RPBE//r2SCAN+rVV10 gives the removal of one surface atom as TaO(g) on tantalum (110) surface, bare before adsorption, with 26.1 × 10¹⁴ O atoms/cm² adsorbed (lateral cell area of 0.92 nm²) (remark: not checked against measurements; a rebuilt layer, which a real surface needn't reach; an upper bound) a removal energy at the easiest site found, with any ligands taken from the surface of 6.09 eV.

ωB97X-D3(BJ) gives the encounter complex for gas-phase conversion of MoI4 and SiH2Cl2 into MoHI3 and SiHCl2I by ligand exchange (triplet state) a relative entropy at 298 K and 1 bar (vs. separated reactants) of -136.7 J/(mol K), a sum of Hirshfeld charges on the atoms of the first reactant of 0.02 e and an integrated spin density on the atoms of reactant 1 of 2.00.

r2SCAN gives an In atom (bonded to 5 O; to 6 O without the defect; 2.40 Å from the defect) at an O vacancy holding one H (charge +1; as H on metal; the missing O was bonded to 2 In and 1 Ga; nearest metals Ga at 1.9 Å, In at 2.1 Å, In at 2.4 Å, Ga at 3.0 Å and In at 3.1 Å) in In-Ga-O in the amorphous phase (In:Ga at. ratio 2:1) (remark: not checked against measurements; a learned potential made the glass; without the cell's charged background, about 0.2 eV higher per unit of positive charge; with the core hole its sign may differ) an initial-state In 1s core-level binding energy shift relative to the In average in the defect-free film of 0.23 eV and an initial-state In 1s core-level shift (CLS) from the same atom's binding energy in the pristine structure of 0.31 eV.

r2SCAN gives a Zn atom (bonded to 3 O; to 4 O without the defect; 2.39 Å from the defect) at an O vacancy (charge +2; the missing O was bonded to 1 Ga and 3 Zn; nearest metals Zn at 2.3 Å, Zn at 2.4 Å, Zn at 2.6 Å, Ga at 3.0 Å and Zn at 3.4 Å) in amorphous oxide with a metal composition of In:Ga:Zn = 2:1:3 (remark: such values missed their lab check; a learned potential made the glass) a ⁶⁷Zn quadrupole coupling constant (C_Q) of 52.4 MHz and a η_Q of 0.42.

HSE06 (partly with r2SCAN force constants) + T-matrix and Boltzmann transport gives Hf(Al) in alpha-alumina (N_defect = 1e20 cm^-3, charge state -1, free-carrier scattering omitted) (remark: the same calculation in r2SCAN missed its lab check on dopants that give free carriers) a mode-averaged phonon scattering rate at 2 THz due solely to defect-induced mass disorder of 4.0 ns⁻¹, a mode-averaged phonon scattering rate at 3 THz due solely to defect-induced mass disorder of 62 ns⁻¹, a mode-averaged phonon scattering rate at 4 THz due solely to defect-induced mass disorder of 550 ns⁻¹, a mode-averaged phonon scattering rate at 6 THz due solely to defect-induced mass disorder of 85 ns⁻¹, a mode-averaged phonon scattering rate at 8 THz due solely to defect-induced mass disorder of 69 ns⁻¹ and a mode-averaged phonon scattering rate at 12 THz due solely to defect-induced mass disorder of 42 ns⁻¹.

LAK ΔSCF on r2SCAN geometries gives an O atom (of a hydroxyl; neighbours In at 2.17 Å (which has 5 O), In at 2.25 Å (6 O), In at 2.28 Å (6 O); H at 0.995 Å; 0.99 Å from the defect) at interstitial H (charge -1; as a hydroxyl; nearest metals In at 2.6 Å, In at 2.6 Å, In at 2.7 Å, Zn at 2.9 Å and In at 2.9 Å) in In-Zn-O in the amorphous phase (In:Zn at. ratio 5:1) (remark: a learned potential made the glass; it may ionize in a larger cell; metals trap two of the electrons, and in HSE06 such forms are almost never as stable as charge +1; includes a lasting rearrangement of the glass; without the cell's charged background, about 0.2 eV higher per unit of positive charge) an O 1s XPS binding energy shift vs. the mean over O atoms in the defect-free film of 1.76 eV.

r2SCAN gives a Zn atom (bonded to 4 O at 1.89 to 2.01 Å) in melt-quenched amorphous InGaZnO4 (quench rate 3 K/ps) (undefected host, quenched structure no. 6) (remark: such values missed their lab check; a learned potential made the glass; the sign means little, as η is near 1) a ⁶⁷Zn quadrupole coupling constant (C_Q) of 16.9 MHz and a η_Q of 0.92.

r2SCAN+rVV10 gives the band of the scissor of CH2 bonded to C and N (mixed with the antisymmetric deformation of CH3 bonded to C; antisymmetric deformation of CH3 bonded to N; the lower in wavenumber of 2 such; one mode per cell) at the reacting site before the step O-H* + (O)2Hf(NEtMe)2* → (O)3Hf(NEtMe)* + HNEtMe (earlier: Hf(NEtMe)4 binds at O-H and loses NEtMe as HNEtMe, then the grafted group loses NEtMe as HNEtMe to another O-H) on amorphous SiO2 surface model (OH coverage = 4.1 nm⁻²) (lateral cell size 1.5 nm²) (remark: not checked against measurements; one small patch, and a learned potential made the glass) an infrared intensity per cell for polarization perpendicular to the surface of 0.2 km/mol.

optB88-vdW//rev-vdW-DF2 predicts that Al(CH3CH(CH2)CH3)2Cl* → Al(CH3CH(CH2)CH3)Cl* + CH3CH(CH2)CH3* on the Al-terminated NiAl(100) surface (remark: the same calculation in rev-vdW-DF2 missed its lab check) has an E_a from the adsorbed reactant of 0.44 eV and a transition-state level on the energy profile, with the gas-phase reactant as zero of -1.97 eV.

transition-state theory with Eckart tunneling on ωB97M-V//ωB97X-D3(BJ) gives the gas-phase formation of MoO2(CH3)Cl and Ga(CH3)2Cl from MoO2Cl2 and Ga(CH3)3 via ligand exchange (remark: not checked against measurements; overstated, as the saddle lies below the reactants) a log10 rate constant (cm3 molecule-1 s-1, 100 °C, high-P limit) of -15.9, a log10 rate constant (cm3 molecule-1 s-1, 200 °C, high-P limit) of -15.7, a log10 rate constant (cm3 molecule-1 s-1, 300 °C, high-P limit) of -15.6 and a log10 rate constant (cm3 molecule-1 s-1, 400 °C, high-P limit) of -15.5.

r2SCAN predicts that vacancy-mediated migration of calcium in hexagonal AlTi2C (space group P63/mmc, hexagonal) (Al-site substitutional–vacancy pair, vacancy also on the Al site) (remark: a structure wasn't relaxed in its final electronic state) has a q_Bader(Ca) at the transition state of 1.02 e, a m_Ca at the TS of 0.05 μ_B, a defect relaxation volume in the saddle-point configuration of 12.3 Å3, a minimum Ca-Ti distance at the transition state of 2.87 angstrom and a minimum Ca-Al distance at the transition state of 3.11 angstrom.

r2SCAN molecular dynamics gives the W recoil in tungsten disulfide (WS2) (2H phase, S coordination 6, 150 atoms, 0 K, r2SCAN+rVV10 a and c, recoil ~3° from the direction opposite one bond, 42° from the nearest bond, polar angle 47° from c, impact parameter 1.3 Å relative to the S atom 3.8 Å ahead, one trajectory, recoil energy 20.6 eV) a PKA displacement magnitude Δr(t = 10.18 fs) of 0.46 angstrom, a PKA displacement magnitude Δr(t = 12.79 fs) of 0.57 angstrom, a PKA displacement magnitude Δr(t = 18.38 fs) of 0.79 angstrom, a PKA displacement magnitude Δr(t = 27.92 fs) of 1.11 angstrom, a PKA displacement magnitude Δr(t = 44.32 fs) of 1.58 angstrom and a PKA displacement magnitude Δr(t = 61.82 fs) of 2.02 angstrom.

r2SCAN+rVV10 predicts that the reaction N(surface) + 3/2 Br2(g) → 3 Br(surface) + 1/2 N2(g) on reconstructed bare β-Si3N4(0001) after substitution of Br for N (2.7 N sites per nm², 3 Br per site) (lateral cell area of 1.50 nm²) (remark: not checked against measurements; a rebuilt layer, which a real surface needn't reach; its edge-sharing tetrahedra may be unusually reactive) has a mean reaction energy between zero coverage and this coverage of -5.61 eV.

harmonic transition-state theory on RPBE//rev-vdW-DF2 gives the decomposition of surface-bound HCO to surface-bound CH and oxygen adatom on Rh(100) a log₁₀ of the forward rate constant k_f (s⁻¹) at 200 °C of 2.1, a log₁₀ of the forward rate constant k_f (s⁻¹) at 300 °C of 4.0, a log₁₀ of the forward rate constant k_f (s⁻¹) at 400 °C of 5.4 and a lg(k_rev/s⁻¹) at 300 °C, site-normalised, unit coverages of 1.9.

B2GP-PLYP-D3(BJ)//ωB97X-D3(BJ) gives gaseous CrCp(NH2) (name: amido(cyclopentadienyl)chromium) (remark: not checked against measurements) an adiabatic IE of 6.47 eV, an electron affinity (adiabatic) of 0.32 eV and a vertical detachment energy of the anion of 1.15 eV.

r2SCAN predicts that an O atom (bonded to 4 In at 2.14 to 2.38 Å) in a-In2O3 (undefected host, quenched structure no. 6) (remark: such values missed their lab check; a learned potential made the glass; the sign means little, as η is near 1) has a ¹⁷O C_Q of 3.07 MHz and a η_Q of 0.94.

r2SCAN on HSE06 geometries gives the (Y(Hf)–Y(Hf)) defect complex in tetragonal hafnium silicate (HfSiO4) (space group I41/amd, tetragonal) (charge 0, spin 1, about C2h symmetry, nucleus: O with 1 Si at 1.59 Å, 1 Hf at 2.10 Å and 1 Y at 2.36 Å, 2.49 Å from the atom with the most spin, mean of 2 alike) a ¹⁷O quadrupole coupling constant of -2.83 MHz and a net unpaired spin inside the atomic Voronoi polyhedron of 0.032 electrons.

DD-RSH-CAM predicts that B(i) in orthorhombic GeAsSe (space group Pnna, orthorhombic) has a distance between B and its nearest neighbor As in the 0 charge state of 2.05 angstrom and a distance between B and its nearest neighbor As in the -3 charge state of 2.07 angstrom.

harmonic transition-state theory on RPBE//rev-vdW-DF2 gives the reaction I2* → 2 I* on Ru/Si-terminated CsCl-type RuSi(110) (remark: no saddle, as the path falls straight to the products; a reactant or product has no intact minimum) a lg(k_rev/s⁻¹) at 300 °C, site-normalised, unit coverages of -1.5.

rev-vdW-DF2//r2SCAN+rVV10 gives the removal of one surface atom as GeCl(g) on Ge(100)-(2×1) with singly Cl-capped dimer atoms and 3.1 O/nm² adsorbed (lateral cell area of 1.28 nm²) (remark: not checked against measurements; a rebuilt layer, which a real surface needn't reach; an upper bound) a removal energy at the easiest site found, with any ligands taken from the surface of 3.55 eV.

r2SCAN+rVV10 predicts that Hf0.5Zr0.5O2 in the monoclinic P21/c structure, Sr content 3.12% of cation sites, oxygen-vacancy content 1.56% compensating and 1.56% uncompensated, per oxygen site (zero stress, one Zr16Hf15SrO62 special quasirandom structure (SQS)) has a Bader charge of Sr (average) of 1.53 e, a Bader charge of Hf (average) of 2.68 e, a Bader charge of Zr (average) of 2.64 e and a Bader charge of O (average) of -1.35 e.

r2SCAN with HSE06 band edges predicts that N(P) in tetragonal AlInP2 (space group P-4m2, tetragonal) (at the chemical-potential limit giving the lowest formation energy, Δμ(N) = -2.52 eV, Δμ(P) = -0.76 eV (elemental references)) (remark: not checked against measurements) has a formation energy in the 0 charge state with the Fermi level at the valence band maximum of 2.42 eV, a formation energy in the -2 charge state with the Fermi level at the valence band maximum of 6.94 eV and a formation energy with the Fermi level at midgap of 2.42 eV.

r2SCAN-D4/SMD//B3LYP-D4 gives hydrolysis of the Mo–O bond in the MoO3 cluster model MoO2(OH)-OMoO2OH by H2O in aqueous solution (hydrolyzed in pure water, 2 more waters included explicitly) (remark: this method missed its lab check; the metal has fewer neighbors than in many solids, so may react far more easily than its film; the metal may hold too few waters; ωB97M-V's barriers on metals are below measured ones; forms with a further bridge, which can be much lower, were left out) a Gibbs energy of activation at 25 °C taken as the largest increase from the reactants or any preceding minimum of 33.9 kJ/mol and a log₁₀(k_TST/s⁻¹) per bond (pure H₂O, 25 °C) of 6.8.

HSE06 ΔSCF on r2SCAN+rVV10 geometries gives a Cl atom (bonded to Ti; Cl-Ti 2.19 Å) of intact adsorbed TiCl4 on amorphous HfO2 with 6.7 F per nm² (coverage 0.84 per nm²) (remark: not checked against measurements; one small patch, and a learned potential made the glass; the surface is metastable, as it has a lower form; a bond of the surface opens) a Cl 2p3/2 BE shift (reference: Cl attached to Ti in TiCl4 vapor) of -1.89 eV.